DFT results

monoclinic BeNa2Si5O12 (space group No. 5) by r2SCAN meta-GGA -> formation enthalpy -2.9 eV per atom
tetragonal AcSF (space group No. 129) by r2SCAN meta-GGA -> formation enthalpy -3.5 eV per atom